Calculated properties

Q: What does r2SCAN+U, quasi-harmonic to first order give for Li2VF5 in C2/c?
A: The average linear thermal expansion coefficient at 300 K (r2SCAN+U) is 26.2 10⁻⁶/K, the r2SCAN+U Grüneisen parameter γ at 300 K is 1.32, the thermal pressure coefficient (∂P/∂T)_V at 300 K (r2SCAN+U) is 4.23 MPa/K, the r2SCAN+U a-axis linear CTE at 300 K is 39.2 10⁻⁶/K, the lattice thermal expansion coefficient (1/b)(db/dT) at 300 K from r2SCAN with a Hubbard U correction is 17.7 10⁻⁶/K and the αc (300 K, r²SCAN+U) is 24.5 10⁻⁶/K.